First-principles data

| Crystal | System | Functional | Remark | Result |
|---|---|---|---|---|
| Ge-I | Al–N complex (Al_Ge–N_Ge), at the measured lattice, charge -2, Cs symmetry, local vibrational mode: the 2nd highest of 5 | DFT (r2SCAN) | the cell may be too small | harmonic vibrational frequency 594 1/cm; harmonic mode frequency ω (64-site supercell, Brillouin zone sampled at one point) 572 1/cm; ν̃_harm (¹⁴N → ¹⁵N at the defect's N) 576 1/cm |
| wurtzite ZnO | Mg–Si complex (Mg_Zn–Si_Zn), charge +2, Cs symmetry, local vibrational mode: the highest of 9 found about its light atoms | PBEsol at r²SCAN's lattice | its lab check passed, but had no case like this; further local modes may be missing | harmonic vibrational frequency 809 1/cm |
| SiO2(101) (α-cristobalite, 4.9 single silanols/nm²) | band of the C-C stretch of CH2 bonded to C and Si (mixed with the C-C stretch of CH3 bonded to C; rock of CH3 bonded to C; one mode per cell) at the reacting site after the step O-H* + Si(nPr)Cl3 → O-Si(nPr)Cl2* + HCl, 1.6 nm² cell | rev-vdW-DF2 | such values missed their lab check in r2SCAN+rVV10; the product may have lower forms | harmonic frequency 887 1/cm |
| Ru(0001), with a quarter layer of O in hcp hollows (2×2) | band of the antisymmetric C-H stretch of CH3 bonded to In (4 modes per cell) at the reacting site after the step InMe3 → InMe2* + Me*, 1.0 nm² cell | DFT (PBEsol) | such values missed their lab check in r2SCAN+rVV10; another conformer than in r2SCAN+rVV10; the product may have lower forms | intensity-weighted harmonic frequency ΣI_iω_i/ΣI_i 3067 1/cm |